DFT results

tetragonal selenium monosulfide (P4/mmm, No. 123), (001)-oriented surface, d_slab = 13.7 Å | DFT-LDA | E_vac − EF: 5.3 eV
rammelsbergite (NiAs2) (Pnnm), (001) surface, 8.9 Å film | WC | E_vac − EF: 4.9 eV
PbSi9 (R3m), (11-20) surface, 4.0 Å film | DFT-LDA | E_vac − EF: 4.4 eV
tetragonal Sr-122 (I4/mmm, No. 139), (101)-oriented surface, d_slab = 7.5 Å | DFT (PBE) (remark: doubtful) | E_vac − EF: 3.4 eV
Sn₃HfTe₄S₄, 2D sheet | r2SCAN meta-GGA | E_vac − EF: 5.5 eV
orthorhombic ordered Ba₀.₅Sr₀.₅ (Cmmm, No. 65), (010)-oriented surface, d_slab = 13.4 Å | revPBE+D3(BJ) | E_vac − EF: 2.5 eV
PdNb2Se5S, sheet | DFT (PBE) (remark: doubtful) | E_vac − EF: 5.2 eV
MgIn (P4/mmm), (110) surface, 14.0 Å film | DFT (PBE) | E_vac − EF: 3.9 eV
orthorhombic NiPdGe₂ (Pmn2₁, No. 31), (100)-oriented surface, d_slab = 3.5 Å | DFT (PBEsol) | E_vac − EF: 4.9 eV
C54 titanium disilicide, (100)-oriented surface, d_slab = 3.6 Å | DFT-LDA | E_vac − EF: 4.1 eV; vs measured: TiSi2 (Fddd): work function = 3.95 eV
Al₃Cu₂, (010)-oriented slab, ~9 Å thick ({331} of the parent cubic lattice), outermost Al replaced by In | RPBE | E_vac − EF: 3.8 eV
rhombohedral Al₂CS (R3m, No. 160), (112̄0)-oriented surface, d_slab = 3.4 Å | DFT (PBE) | E_vac − EF: 4.7 eV
tetragonal niobium phosphide (I4₁md, No. 109), (110)-oriented surface, d_slab = 5.9 Å | DFT (PBE) | E_vac − EF: 3.8 eV
rhombohedral iron palladium (R3̄m, No. 166), (101̄0)-oriented surface, d_slab = 5.5 Å | DFT (PBE) | E_vac − EF: 4.5 eV
SnAuCu, (001)-oriented slab, approximately 13 Å thick, with Si on the outermost Sn sites | DFT (PBE) | E_vac − EF: 4.8 eV
Li2AgP (P63/mmc), (0001) surface, 11.5 Å film | DFT (PBEsol) | E_vac − EF: 1.9 eV